DFT results

formula; symmetry; system; method; remark; surface energy [J m⁻²]
ScNi5Al4; P4/mmm; (110) surface, 8.2 Å film; SG4; doubtful: it includes the strain energy of another functional's geometry; 1.74